r2SCAN+SOC predicts that Zn2PtAg (P4/mmm, no. 123) has a volume of 15 Å3/atom.